## AgIn4Bi in #12
r2SCAN results
worst-axis ρ0λ: 24.1 ×10⁻¹⁶ Ω m²